First-principles data

Task: estimate the DFT-PBEsol result for Tm2SiI2 in R-3m, no. 166.
Answer: energy to promote an f electron to empty band states (Hubbard-I limit) 5.3 eV